[RPBE on r²SCAN geometries] bare W(100), one impact of a neutral 15 eV He atom, incident along the normal, on a line that passes 1.87 Å from W at the top and 1.94 Å from W at the top, slab at 0 K, at the moment of the greatest force on the projectile (remark: not checked against measurements; one trajectory, not a mean): potential energy relative to the slab at rest and the projectile at infinity = 14.68 eV
[r²SCAN+rVV10 on r²SCAN geometries] graphite(0001) surface, one impact of a neutral 42 eV Ar atom, incident along the normal, aimed at a point 0.1 Å from the middle of the widest gap between the top atoms, on a line that passes 1.32 Å from C at the top and 1.36 Å from C at the top, slab at 0 K, at the moment of the greatest force on the projectile (remark: not checked against measurements; one trajectory, not a mean): potential energy relative to the slab at rest and the projectile at infinity = 21.05 eV
[RPBE on r²SCAN geometries] pristine platinum (111) surface, one impact of a neutral 6.8 eV Xe atom, incident axis tilted 30° from the surface normal, two top-layer Pt atoms 1.27 and 1.59 Å off axis, slab T = 0 K, at the time step of largest force on the projectile (remark: not checked against measurements; one trajectory, not a mean): potential energy relative to the slab at rest and the projectile at infinity = 4.36 eV
[PBEsol on r²SCAN geometries] p(2×2) asymmetric-dimer model of clean Ge(100), one impact of a neutral 25 eV Ar atom, incident along the normal, on a line that passes 0.78 Å from Ge 3.0 Å below the top and 1.28 Å from Ge 4.4 Å below the top, slab at 0 K, at the moment of the greatest force on the projectile (remark: not checked against measurements; one trajectory, not a mean): potential energy relative to the slab at rest and the projectile at infinity = 12.46 eV
[RPBE on r²SCAN geometries] pristine copper (111) surface, one impact of a neutral 35 eV Ar atom, normal incidence, aimed 0.1 Å from the topmost Cu atom, impact parameters 0.10 Å to top-layer Cu and 1.36 Å to Cu lying 2.1 Å below the top, slab temperature 0 K, at maximum force on the projectile (remark: not checked against measurements; one trajectory, not a mean): potential energy relative to the slab at rest and the projectile at infinity = 23.71 eV
[r²SCAN+rVV10 on r²SCAN geometries] fluorinated (-111)-oriented surface of monoclinic-phase HfO2 with fluorine at 18.3 atoms per square nanometre, one impact of a neutral 25 eV Ar atom, incident along the normal, on a line that passes 1.14 Å from F 1.0 Å above the top and 1.30 Å from Hf 0.5 Å below the top, slab at 0 K, at the moment of the greatest force on the projectile (remark: not checked against measurements; one trajectory, not a mean): potential energy relative to the slab at rest and the projectile at infinity = 5.47 eV
[PBEsol on r²SCAN geometries] Si(100)-(2×1), with one Cl on each dimer atom, one impact of a neutral 50 eV Ar atom, incident at 75° from the normal, on a line that passes 1.52 Å from Cl 1.9 Å above the top and 0.90 Å from Cl 1.9 Å above the top, slab at 0 K, at the moment of the greatest force on the projectile (remark: not checked against measurements; one trajectory, not a mean): potential energy relative to the slab at rest and the projectile at infinity = 5.51 eV
[r²SCAN+rVV10 on r²SCAN geometries] monolayer of MoS2, one impact of a neutral 5 eV Cl atom, incident along the normal, aimed at a point 0.1 Å from the highest Mo atom, on a line that passes 1.77 Å from S at the top and 1.80 Å from S at the top, slab at 0 K, at the moment of the greatest force on the projectile (remark: not checked against measurements; one trajectory, not a mean): potential energy relative to the slab at rest and the projectile at infinity = 3.46 eV
[PBEsol on r²SCAN geometries] rearranged form of amorphous SiO2 with F, one impact of a neutral 25 eV Ar atom, incident along the normal, on a line that passes 0.81 Å from F at the top and 1.47 Å from Si 1.3 Å below the top, slab at 0 K, at the moment of the greatest force on the projectile (remark: not checked against measurements; one trajectory, not a mean; a learned potential made the glass): potential energy relative to the slab at rest and the projectile at infinity = 7.75 eV
[PBEsol on r²SCAN geometries] pristine ruthenium (0001) surface, one impact of a neutral 25 eV Ar atom, incident along the normal, aimed at a point 0.1 Å from the middle of the widest gap between the top atoms, on a line that passes 1.46 Å from Ru at the top and 1.58 Å from Ru at the top, slab at 0 K, at the moment of the greatest force on the projectile (remark: not checked against measurements; one trajectory, not a mean): potential energy relative to the slab at rest and the projectile at infinity = 13.80 eV
[DFT (r2SCAN)] a-Si3N4 with F and NH after structural rearrangement, one impact of a neutral 50 eV Ar atom, incident along the normal, on a line that passes 1.77 Å from H 0.7 Å above the top and 1.30 Å from N at the top, slab at 0 K, at the moment of the greatest force on the projectile (remark: not checked against measurements; one trajectory, not a mean; a learned potential made the glass): potential energy relative to the slab at rest and the projectile at infinity = 21.93 eV